1. F/Rh(100) penetration TS, 1.7 F·nm⁻², surface ⇄ 2.15–4.3 Å subsurface, most stable sites: rev-vdW-DF2 (remark: the saddle leads to a state with a displaced host atom) largest displacement of a host atom 0.84 Å, strain energy of the host lattice 3.00 eV